Computed values

Task: estimate the PBEsol on rescaled r²SCAN geometries result for the Ti_Ru–Ti_Ru defect pair in ruthenium (space group P6₃/mmc) (96-site cell, d_pair = 4.19 Å, site-to-site distance 4.27 Å, 3 host neighbors in common) (remark: the same calculation in r2SCAN missed its lab check on indium's pairs in Cu and Ag).
Answer: binding energy Eb (positive values indicate an attractive interaction) -0.182 eV

Task: estimate the rev-vdW-DF2//r²SCAN+rVV10 result for the reaction SiMe3(OMe) → C4H11OSi* + H* (by C-H scission; SiMe3(OMe) = methoxytrimethylsilane) on Cu(111) (clean surface) (A = 0.88 nm² per cell) (remark: not checked against measurements).
Answer: ΔEr for forming the adsorbed products from the non-interacting reactants 0.13 eV

Task: estimate the r²SCAN+rVV10 result for one N2 molecule in borophosphosilicate glass with three B and two P to 14 Si (modelled as Si28B6P4O75) (at one cell's bottleneck, in a ring of 5 Si, 1 B, 1 P and 7 O atoms, centred 2.26 Å from the nearest atom of the undisturbed glass, closest contact N to B 2.54 Å) (remark: not checked against measurements; the glass is a bond-switching model).
Answer: bottleneck energy of the easiest permeation path through the glass, relative to the permeant in vacuum 0.68 eV, bottleneck energy of the easiest diffusion path through the glass, relative to the most stable site 0.93 eV and change in the permeation barrier due to zero-point motion 0.05 eV

Q: What does r²SCAN+rVV10 give for the etch step (*Ge)2(*GeCl)GeCl + HF(g) → (*Ge)2GeClF + *GeHCl (HF breaking the Ge-Ge dimer bond) on Ge(100)-(2×1), with one Cl on each dimer atom (1.28 nm² cell)?
A: The change in outward dipole moment per cell from the initial surface to the transition state is 0.02 e Å, the charge q on the reacting F at the TS geometry by Hirshfeld partitioning is -0.10 e, the charge q on the reacting H at the TS geometry by Hirshfeld partitioning is 0.09 e and the change in outward dipole moment per cell from the initial surface to the adsorbed products is -0.04 e Å.

Task: estimate the rev-vdW-DF2 on r²SCAN+rVV10 geometries result for the reaction Si-Si + NH3 → Si-NH2 + H-Si of one molecule with one Si-Si bond in amorphous SiC:H with a hydrogen content of 42 at.% (simulation cell Si₄₀C₄₄H₆₀) (one representative reaction site, Si(a)–Si(b) = 2.21 Å, attacked Si(a) bonded to 1 H, 2 C, 1 Si, leaving Si(b) bonded to 3 C, 1 Si, ∠Si(a)–Si(b)–X = 88°, 100°, 115°) (remark: not checked against measurements; the glass is a bond-switching model).
Answer: E(pre-reaction complex) − E(empty glass) − E(free molecule) 0.01 eV

Q: What does scalar-relativistic MP2 give for a neutral Zn atom interacting with a neutral Lu atom in vacuum (most stable electronic state found, E = 0 for the dissociated atoms) (remark: not checked against measurements; less sure, as one determinant describes the pair poorly)?
A: The E_int at R = 2 Å is 3.085 eV.

Q: What does DFT-r2SCAN give for an O vacancy holding one H (charge 0; as H on metal; the missing O was bonded to 2 In, 1 Ga and 1 Zn; nearest metals Ga at 2.0 Å, In at 2.1 Å, In at 2.2 Å, Zn at 2.4 Å and In at 3.4 Å) in amorphous In-Ga-Zn-O (In:Ga:Zn = 5:1:3) (remark: not checked against measurements; a learned potential made the glass; this form is never the stable one in HSE06)?
A: The overall ESR hyperfine broadening from In, Ga and H nuclei (standard deviation σ) is 531.6 mT, the standard deviation of the complete electron paramagnetic resonance line shape from hyperfine coupling to all indium, gallium and hydrogen nuclei but the single largest contributor is 9.3 mT and the unpaired-spin participation ratio relative to the cell size (about 170 atoms) is 0.037.

Q: What does DFT-HSE06 give for O on N's site next to a vacancy of Al in wurtzite AlN (space group P63mc) (charge -1, spin 1/2, about C1 symmetry, nucleus: N with 3 Al at 1.86 to 1.88 Å, with the most spin)?
A: The local p-channel spin population (PAW-sphere projection) is 0.507 electrons.

Q: What does scalar-relativistic MP2 give for a neutral S atom interacting with a neutral Y atom in vacuum (most stable electronic state found, E = 0 for the dissociated atoms) (remark: not checked against measurements)?
A: The E_int at R = 1.1 Å is 78.28 eV, the E_int at R = 1.3 Å is 33.25 eV, the E_int at R = 1.4 Å is 21.03 eV, the E_int at R = 1.5 Å is 12.49 eV, the E_int at R = 1.6 Å is 6.244 eV and the E_int at R = 1.8 Å is -1.130 eV.

Q: What does PBEsol on rescaled r²SCAN geometries give for a self-supporting film (orientation (101̄0), thickness 0.74 nm) of vanadium disilicide (space group P6₂22) (11 atomic planes, both surfaces truncated at the Si plane 0.64 Å above the next Si plane, current in the [12̄10] direction at 300 K) (remark: not checked against measurements)?
A: The width-normalised Sharvin conductance GSh/W is 2.53 G₀/nm, the ballistic conductance per unit area is 0.264 ×10¹⁵ S/m², the ratio of ballistic conductance per cross-sectional area to that of the bulk is 0.615 and the (σ/τ)/(σ/τ)_bulk at equal constant τ is 0.514.

Task: estimate the HISS + transition-state theory with a kT/h prefactor result for an N vacancy near the interface of Si₃N₄ on the polar faces of Al₀.₂₅Ga₀.₇₅N (1.2 Å into the amorphous Si3N4 from interface 1, the metal face, (0001), of Al0.25Ga0.75N against Si3N4, total charge +1, reaction: the N vacancy + H2 → 2 H on its cations) (remark: one path at one site in one model; not checked against measurements).
Answer: common logarithm of the forward rate coefficient in s⁻¹, with zero-point correction, at 125 °C 7.2, common logarithm of the forward rate coefficient in s⁻¹, with zero-point correction, at 400 °C 9.8, common logarithm of the zero-point-corrected back-reaction rate in s⁻¹ at 125 °C -18.2 and common logarithm of the zero-point-corrected back-reaction rate in s⁻¹ at 400 °C -5.3

Q: What does binary-encounter-Bethe (BEB) theory on Hartree-Fock orbitals with an ωB97M-V threshold give for gaseous BH2(NH2) (name: aminoborane) (remark: not checked against measurements)?
A: The total electron-impact ionization cross section Q_ion(12 eV) is 0.0550 Å², the total electron-impact ionization cross section Q_ion(15 eV) is 0.548 Å², the total electron-impact ionization cross section Q_ion(20 eV) is 1.63 Å², the total electron-impact ionization cross section Q_ion(30 eV) is 3.35 Å², the total electron-impact ionization cross section Q_ion(50 eV) is 4.76 Å² and the total electron-impact ionization cross section Q_ion(70 eV) is 5.06 Å².

Task: estimate the rev-vdW-DF2//PBE0-D3(BJ) result for the gas-phase reaction SiBrI3 → SiBrI2 + I.
Answer: reaction enthalpy at 298 K 255.1 kJ mol⁻¹

Q: What does a collision-limit estimate on CCSD(T)//PBE0-D3(BJ) give for the gas-phase reaction ScBr3 → ScBr2 + Br (remark: not checked against measurements; the program warned about an electronic state)?
A: The maximum possible log10 k∞ at 200 °C, k∞ in s⁻¹ is -32.9, the maximum possible log10 k∞ at 300 °C, k∞ in s⁻¹ is -24.2 and the maximum possible log10 k∞ at 400 °C, k∞ in s⁻¹ is -18.1.

Task: estimate the r²SCAN+rVV10 result for tetragonal (P42/nmc) HfO2 with Y on 12.5% of the cation sites and compensating vacancies on 3.12% of the O sites, with the dopants filling adjacent cation planes in turn, normal to the polar phase's a axis (stress-free, Hf28Y4O62 cell) (remark: the tetragonal cell is distorted, and is tetragonal only on average).
Answer: Born effective charge Z* of Y (average) 3.97 e, Born effective charge Z* of Hf (average) 5.18 e and Born effective charge Z* of O (average) -2.60 e

Q: What does DFT-r2SCAN give for a Zn atom (neighbours O at 1.92, 1.97 and 1.98 Å; H at 1.65 and 1.75 Å; nearest metal Zn at 2.95 Å; 1.65 Å from the defect) at an O vacancy holding two H (charge +1; as two H on metals; the missing O was bonded to 3 In and 1 Zn; nearest metals Zn at 1.7 Å, In at 2.3 Å, In at 2.3 Å, In at 2.5 Å and Zn at 3.0 Å) in non-crystalline InGaZnO₄ (remark: a learned potential made the glass; the structure isn't a minimum in HSE06; the isotropic part lacks core polarization; this form is never the stable one in HSE06)?
A: The isotropic value of the ⁶⁷Zn hyperfine A tensor is -65.9 MHz, the ⁶⁷Zn hyperfine tensor eigenvalue closest to zero is -54.0 MHz, the ⁶⁷Zn hyperfine tensor eigenvalue of second-largest magnitude is -59.6 MHz and the largest-magnitude principal value of the ⁶⁷Zn hyperfine tensor is -84.3 MHz.

Task: estimate the scalar-relativistic Hartree-Fock result for a neutral Co atom interacting with a neutral Te atom in vacuum (most stable electronic state found, E = 0 for the dissociated atoms) (remark: not checked against measurements).
Answer: E_int at R = 0.3 Å 8731.6 eV, E_int at R = 0.35 Å 5894.5 eV, E_int at R = 0.4 Å 4124.3 eV, E_int at R = 0.45 Å 2969.6 eV, E_int at R = 0.5 Å 2126.5 eV and E_int at R = 0.6 Å 1138.8 eV

Q: What does rev-vdW-DF2 give for the TiSi(210) surface reaction SiBr₃Cl* → SiBr₃* + Cl* (Si-terminated slab, cell edges b < c < a) (remark: this method missed its lab check; the path may rise further; only an estimate, as no saddle converged)?
A: The energy barrier for the surface reaction from the adsorbed initial state is 0.18 eV and the ETS relative to the gas-phase reactant is -0.57 eV.

Task: estimate the r²SCAN+rVV10 with HSE06 band edges result for interstitial carbon (Cᵢ) in 2H-tungsten disulfide (remark: a lower state may be missing).
Answer: most positive stable charge 0.00 e and minimum stable charge q_min -2 e

Q: What does rev-vdW-DF2 give for As in place of one Si atom in the top plane of the Si/Ti-terminated Ti5Si3(0001) surface (remark: this method missed its lab check on pure metals)?
A: The reaction energy of As-for-Si substitution by AsH₃ gas, with 3/2 H₂(g) and solid Si as by-products is -2.08 eV and the segregation energy ΔE_seg referenced to a like site 5.1 Å beneath the surface (negative values favour this site) is -0.81 eV.

Task: estimate the HSE06 (relaxed in HSE06) result for H_i in a-In-Ga-Zn-O (In:Ga:Zn = 2:2:1) (sample #3 (168 atoms), Fermi level at the CBM, relative to ½H₂) (remark: a learned potential made the glass; not checked against measurements; includes a lasting rearrangement of the glass).
Answer: lowest formation energy over all sites for a hydroxyl next to two trapped electrons at charge -1 -0.21 eV

Q: What does transition-state theory on HSE06-D3(BJ)//r²SCAN+rVV10 give for GeH4 adsorbed on Si(100)-(2×1), with one Cl on each dimer atom (1.18 nm² cell, gas at 10 Pa) (remark: not checked against measurements)?
A: The log10(θ) at adsorption-desorption equilibrium for the intact molecule, 250 °C, reactions ignored is -8.1.

Q: What does r²SCAN+rVV10 give for an isolated Zr adatom on graphene?
A: The shortest interatomic distance to C at the top of the lowest hopping barrier is 2.38 Å, the saddle-point height over the outermost atom of the clean surface, lowest-energy hopping path is 2.12 Å, the Bader partial charge at the lowest-barrier hop's transition state is 0.74 e and the magnitude of the adatom's Hirshfeld magnetic moment (spin only) at the easiest hop's transition state is 2.66 Bohr magnetons.

Task: estimate the r²SCAN+rVV10 result for Hf₀.₅Zr₀.₅O₂ with the monoclinic P21/c structure, Al acceptors on 6.25% of the cation sublattice, O-site vacancies (1.56%) providing charge compensation (in-plane lattice fixed to the polar phase's (001) plane at -1% biaxial strain, most stable orientation of this phase, one Hf₁₅Zr₁₅Al₂O₆₃ special quasirandom structure) (remark: not checked against measurements).
Answer: shortest axis of the pseudocubic unit cell 4.969 Å, intermediate edge length of the pseudocubic cell 5.188 Å and longest pseudocubic lattice constant 5.297 Å